Compound  Symmetry  Method  B0 [GPa]
tetragonal CaHf2Pt3  P4/mmm  PET-OMat-S (machine-learned potential)  119